DFT results

HSE06 hybrid DFT predicts that orthorhombic In2AgLiSe4 (Ama2) (remark: doubtful: it includes the strain energy of another functional's geometry) has an energy relative to the I-4 order of 52.68 meV/atom.
DFT (PBEsol) predicts that orthorhombic GaAg2BSe4 (Aem2) has an energy relative to the I-4 order of 32.26 meV/atom.
B3LYP gives BeHgGe2P4 (Aem2) (remark: doubtful: it includes the strain energy of another functional's geometry) an energy relative to the I-4 order of 27.94 meV/atom.
DFT (PBEsol) predicts that orthorhombic TlCdZnAgS4 (Ama2) has an energy relative to the I-4 order of 11.73 meV/atom.
PET-OMAD-S (machine-learned potential) gives tetragonal ordered Al2SiSe0.5S0.5 (I-42m) an energy relative to the I-4 order of 7.697 meV/atom.
DFT-LDA gives orthorhombic SnGaLiSe4 (Ama2) (remark: doubtful: it includes the strain energy of another functional's geometry) an energy relative to the I-4 order of 65.44 meV/atom.
HSE06 hybrid DFT predicts that triclinic ordered Cd0.25Hg0.25Zn0.5S (P1) has an energy relative to the I-4 order of 11.77 meV/atom.
HSE06 hybrid DFT predicts that Ag2ZnCl4 (Aem2) (remark: doubtful: it includes the strain energy of another functional's geometry) has an energy relative to the I-4 order of 33.45 meV/atom.
r2SCAN-L predicts that orthorhombic AlGa2BiN4 (Fmm2) (remark: doubtful: it includes the strain energy of another functional's geometry) has an energy relative to the I-4 order of -7.055 meV/atom.
HSE06 hybrid DFT gives monoclinic Ta2AgNaN4 (C2) (ordered variant in C2) an energy relative to the I-4 order of 2.071 meV/atom.
HISS predicts that Cd4SeSPo2 (Ama2) (remark: doubtful: it includes the strain energy of another functional's geometry) has an energy relative to the I-4 order of 11.96 meV/atom.
SevenNet-0 (machine-learned potential) gives Cu2AlBS4 (Fmm2) an energy relative to the I-4 order of 19.27 meV/atom.
HSE06 hybrid DFT gives Be2GeSiAs4 (Ama2) an energy relative to the I-4 order of 36.58 meV/atom.
r2SCAN0 predicts that orthorhombic InLi2BS4 (Aem2) (remark: doubtful: it includes the strain energy of another functional's geometry) has an energy relative to the I-4 order of 39.50 meV/atom.
HSE06 hybrid DFT predicts that orthorhombic ordered AgCl0.5I0.25Br0.25 (Fmm2) has an energy relative to the I-4 order of 1.576 meV/atom.
mBEEF gives tetragonal RuFeLaBaO6 (P-421m) (remark: doubtful: it includes the strain energy of another functional's geometry) an energy relative to the I-4 order of 23.66 meV/atom.
MACE-MPA-0 (machine-learned potential) gives orthorhombic ordered Si0.5Ge0.5S2 (P2221) an energy relative to the I-4 order of 3.634 meV/atom.
DFT (PBEsol) gives orthorhombic AlScAgLiSe4 (Ama2) an energy relative to the I-4 order of 63.20 meV/atom and a hole mass (harmonic mean over directions) of 1.098 m_e.
DFT (PBEsol) gives CuHg2GaS4 (Ama2) an energy relative to the I-4 order of 14.42 meV/atom.
r2SCAN meta-GGA predicts that Li2TlGaSe4 (Fmm2) (remark: doubtful: it includes the strain energy of another functional's geometry) has an energy relative to the I-4 order of 8.255 meV/atom.
r2SCAN0 predicts that orthorhombic ordered Mg0.5Zn0.5SnAs2 (Fmm2) (remark: doubtful: it includes the strain energy of another functional's geometry) has an energy relative to the I-4 order of 8.534 meV/atom.
AM05 gives triclinic SnAlAuSe4 (P1) (remark: doubtful: it includes the strain energy of another functional's geometry) an energy relative to the I-4 order of 24.51 meV/atom.
PET-OMAD-S (machine-learned potential) predicts that orthorhombic ordered HgGe0.5Si0.5As2 (Fmm2) has an energy relative to the I-4 order of 57.69 meV/atom.
DFT (PBEsol) gives orthorhombic ordered HgSn0.5Si0.5P2 (Aem2) an energy relative to the I-4 order of 23.17 meV/atom.
HSEsol predicts that tetragonal AlGaInTe4 (P-4) (ordered P-4 structure with 67% unlike-atom pairs) (remark: doubtful: it includes the strain energy of another functional's geometry) has an energy relative to the I-4 order of 15.30 meV/atom.
r2SCAN meta-GGA predicts that orthorhombic ordered Mg0.5Hg0.5SiAs2 (Fmm2) (remark: doubtful: it includes the strain energy of another functional's geometry) has an energy relative to the I-4 order of 87.34 meV/atom.
SevenNet-0 (machine-learned potential) gives Li2BeSiTe4 (Fmm2) an energy relative to the I-4 order of 18.54 meV/atom.